DFT results

CuFe3Cr8S16 (P-4m2) by HSE => computed bandgap energy 0.0 eV
CsHg2PuBr8 (P-1) by HSE => computed bandgap energy 2.8 eV